Crystal & Space group & System & Method & Remark & Result \\
\hline
Ti2Cl3I3 & P-62m & Te substituting for I, 1 in 9 & HSE06+D3(BJ) & doubtful & calculated widest band gap in the vicinity of the Fermi level 0.366 eV \\
NpO2F2 & R-3m & sheet, 2 layers & rev-vdW-DF2 & - & largest local magnetic moment (spin contribution) 1.089 μB \\
orthorhombic AlB2CoMn & #38 & (010) facet, thickness t = 7.2 Å & hybrid DFT (HSE06) & doubtful & WF 4.72 eV \\
orthorhombic CuIrZr & #63 & (100) facet, thickness t = 8.4 Å & HSE03 & - & calculated band-gap energy 0.00 eV \\
Ta3Pd & Pm-3n & - & EAM (force field) & - & Hill shear modulus 48.31 GPa; polycrystalline Young's modulus (Hill) 132.9 GPa; elastic modulus C11 301.4 GPa; elastic modulus C12 116.7 GPa; elastic modulus C44 30.34 GPa; maximum zone-centre phonon frequency ω_max of the modelled cell 206.4 cm⁻¹ \\
Cd4SSeTe2 & P-4m2 & - & DFT (r2SCAN) & - & calculated widest band gap in the vicinity of the Fermi level 0.931 eV; calculated electronic gap between occupied and empty levels 0.931 eV \\
cubic CuMgNiY & #216 & neutral Mg antisite on the Cu site, 32-atom supercell & DFT (r2SCAN) & - & average DOS within approximately ±0.4 eV of the Fermi level 0.659 states/eV per atom \\
monoclinic Al2In3P5 & #8 & (010) facet, thickness t = 8.1 Å & HSEsol & doubtful: it includes the strain energy of another functional's geometry & surface energy σ 0.84 J/m^2 \\
rhombohedral MgO3Zr & #148 & Al-on-Mg substitution, 1 of 8 replaced & DFT (r2SCAN) & - & total magnetic moment per cell 1 μB; largest local magnetic moment (spin contribution) 0.167 μB \\
rhombohedral Mo3Ta4 & #166 & - & DFT (r2SCAN) & - & calculated band-gap energy 0.00 eV \\
tetragonal AgBaGa3 & #107 & neutral vacant Ba site, 25 atoms per supercell, pure elements as reference & hybrid DFT (HSE06) & doubtful: it includes the strain energy of another functional's geometry & E_f 3.46 eV \\
monoclinic Bi4SbScTe9 & #8 & nanosheet, 2-layer & rVV10 & - & calculated Eg (direct) 0.636 eV \\